SnF2 (space group P212121), neutral Cu interstitial, 24-atom cell by LDA => maximum atomic displacement in the host lattice 2.267 angstrom
Ru2Mg3(001) slab (space group P4132), 5.2 Å film by PBEsol => mean density of states in a window of roughly ±0.2 eV centred on E_F 0.568 states/eV per atom
Mo, lead on a lattice site, 6.25% Pb by PBEsol => mean density of states in a window of roughly ±0.4 eV centred on E_F 0.649 states/eV per atom
AlN, (110) slab, about 9 Å thick, with Ga for the outermost Al by r2SCAN => electron affinity 4.10 eV
Cr2SbTe(11-20) slab (space group P-6m2), 8.0 Å film by HSEsol (remark: doubtful: this k-mesh is coarse for a metal) => workfunction 4.94 eV
AlKTe2(101) slab (space group I4/mcm), 5.3 Å film by PBE+D3 => computed band-gap energy 2.26 eV
PdPt3GeSi3 (space group Pm), gallium substituting for silicon (next to 2 Ge, 1 Pd and 5 Pt), 16.7% Ga by rev-vdW-DF2 => mean density of states in a window of roughly ±0.4 eV centred on E_F 0.232 states/eV per atom
CuYAs2 (space group P4/nmm) by PBEsol => ΔH_f -0.88 eV atom⁻¹